Simulation summary

surface-bound MoBr3 on silicon-terminated Mo5Si3(110); detailed balance with unit sticking on r²SCAN+rVV10//rev-vdW-DF2 (remark: the same calculation in rev-vdW-DF2 missed its lab check on binding energies); desorption rate constant at 200 °C, log10(k/s⁻¹): -34.9; desorption rate constant at 300 °C, log10(k/s⁻¹): -25.5; desorption rate constant at 400 °C, log10(k/s⁻¹): -19.0
C2H6 adsorbed on Rh(100); detailed balance with unit sticking on optB88-vdW//rev-vdW-DF2 (remark: the same calculation in rev-vdW-DF2 missed its lab check on binding energies); desorption rate constant at 200 °C, log10(k/s⁻¹): 10.5; desorption rate constant at 300 °C, log10(k/s⁻¹): 11.0; desorption rate constant at 400 °C, log10(k/s⁻¹): 11.4
AlH2(EtCp) adsorbed on Al-terminated NiAl(100); detailed balance with unit sticking on r²SCAN+rVV10//rev-vdW-DF2 (remark: the same calculation in rev-vdW-DF2 missed its lab check on binding energies; an adsorbate's ring lies on the surface, and has nearly left its metal); desorption rate constant at 200 °C, log10(k/s⁻¹): -19.9; desorption rate constant at 300 °C, log10(k/s⁻¹): -12.8; desorption rate constant at 400 °C, log10(k/s⁻¹): -7.9
AlH2Br adsorbed on Al-terminated D023-ZrAl3(110); detailed balance with unit sticking on optB88-vdW//rev-vdW-DF2 (remark: the same calculation in rev-vdW-DF2 missed its lab check on binding energies); desorption rate constant at 200 °C, log10(k/s⁻¹): -5.0; desorption rate constant at 300 °C, log10(k/s⁻¹): -1.2; desorption rate constant at 400 °C, log10(k/s⁻¹): 1.5
MoO2I2 adsorbed on tetragonal MoSi2(110) with mixed Mo/Si termination; detailed balance with unit sticking on RPBE//rev-vdW-DF2 (remark: the same calculation in rev-vdW-DF2 missed its lab check on binding energies); desorption rate constant at 200 °C, log10(k/s⁻¹): -7.5; desorption rate constant at 300 °C, log10(k/s⁻¹): -3.0; desorption rate constant at 400 °C, log10(k/s⁻¹): 0.0
Ir(EtCp)(cod) adsorbed on Ir(100), cod: 1,5-cyclooctadiene; detailed balance with unit sticking on r²SCAN+rVV10//rev-vdW-DF2 (remark: the same calculation in rev-vdW-DF2 missed its lab check on binding energies); desorption rate constant at 200 °C, log10(k/s⁻¹): -5.4; desorption rate constant at 300 °C, log10(k/s⁻¹): -1.3; desorption rate constant at 400 °C, log10(k/s⁻¹): 1.6
Si-terminated HfSi(210) (lattice constants b < c < a) with adsorbed SiCl3F; detailed balance with unit sticking on optB88-vdW//rev-vdW-DF2 (remark: the same calculation in rev-vdW-DF2 missed its lab check on binding energies); desorption rate constant at 200 °C, log10(k/s⁻¹): 9.5; desorption rate constant at 300 °C, log10(k/s⁻¹): 10.6; desorption rate constant at 400 °C, log10(k/s⁻¹): 11.4
CH3Cl adsorbate on Al/Cu-terminated θ-phase CuAl2(101); detailed balance with unit sticking on r²SCAN+rVV10//rev-vdW-DF2 (remark: the same calculation in rev-vdW-DF2 missed its lab check on binding energies); desorption rate constant at 200 °C, log10(k/s⁻¹): 11.7; desorption rate constant at 300 °C, log10(k/s⁻¹): 12.1; desorption rate constant at 400 °C, log10(k/s⁻¹): 12.3
H2 adsorbed on RuAl(110) exposing both Al and Ru atoms; detailed balance with unit sticking on rev-vdW-DF2 (remark: this method missed its lab check on binding energies); desorption rate constant at 200 °C, log10(k/s⁻¹): 6.4; desorption rate constant at 300 °C, log10(k/s⁻¹): 7.8; desorption rate constant at 400 °C, log10(k/s⁻¹): 8.7
SiH3OCH(CH3)2 adsorbed on Ti5Si3(0001) exposing both Si and Ti atoms; detailed balance with unit sticking on rev-vdW-DF2 (remark: this method missed its lab check on binding energies; the program warned about an electronic state); desorption rate constant at 200 °C, log10(k/s⁻¹): -12.4; desorption rate constant at 300 °C, log10(k/s⁻¹): -6.9; desorption rate constant at 400 °C, log10(k/s⁻¹): -3.1
Ni(PF3)4 adsorbed on the (010) surface of NiSi with mixed Ni/Si termination (lattice parameters b < a < c); detailed balance with unit sticking on rev-vdW-DF2 (remark: this method missed its lab check on binding energies; the surface itself rearranges); desorption rate constant at 200 °C, log10(k/s⁻¹): 12.7; desorption rate constant at 300 °C, log10(k/s⁻¹): 13.4; desorption rate constant at 400 °C, log10(k/s⁻¹): 13.8
CH3 adsorbed on Al/Cu-terminated η2-CuAl(001) (axes b < c < a); detailed balance with unit sticking on r²SCAN+rVV10//rev-vdW-DF2 (remark: the same calculation in rev-vdW-DF2 missed its lab check on binding energies); desorption rate constant at 200 °C, log10(k/s⁻¹): -7.8; desorption rate constant at 300 °C, log10(k/s⁻¹): -3.7; desorption rate constant at 400 °C, log10(k/s⁻¹): -0.9